We ran r2SCAN meta-GGA on the As_Si + H_i defect complex in NiSi [No. 62] (MnP structure type, 96 lattice sites, pair separation 5.14 Å, no common host nearest neighbours, H with 3 Ni and 2 Si nearest neighbours) and found that its relaxation volume difference ΔΩ_rel (pair minus sum of isolated defects) is 0.1 Å3, its maximum displacement d_max of the host atoms is 0.14 Å, its As Bader charge is -0.12 e, its minimum As-Ni distance is 2.29 Å, its off-center displacement of As is 0.02 Å and its H Bader charge is -0.28 e.